{"compound": "rhombohedral Na2TlNpBr6", "space_group": "R3", "method": "r2SCAN+U", "μ_0M_s [T]": 0.14}